Zr2Au2In (space group P42/mnm)
functional: DFT-PBEsol
electronic DOS in a window of about ±0.4 eV centered on the Fermi energy: 0.591 states/eV per atom
isotropic shear modulus μ (Hill approximation): 61.89 GPa
VRH-averaged elastic modulus E: 161.9 GPa
C11: 202.8 GPa
C12: 103.6 GPa
C13: 105.7 GPa

TaW2Mo4 (space group I4mm), neutral W-site vacancy (8-fold site), supercell size: 35 atoms
functional: DFT-r2SCAN
electronic DOS in a window of about ±0.4 eV centered on the Fermi energy: 0.558 states/eV per atom